[r2SCAN+rVV10] clean NiAl(110) slab, surface Al atom (bonded to 6 Ni and 2 Al, and to N of the adsorbate; 0.2 Å above the adsorbate-free surface's top heavy atom) beside intact adsorbed pyridine, at a coverage of 1.08/nm²: shortest bond length Al-Ni = 2.51 Å, longest bond length Al-Ni = 2.72 Å, bond length Al-Al = 2.88 Å, bond length Al-N (to the adsorbate) = 2.08 Å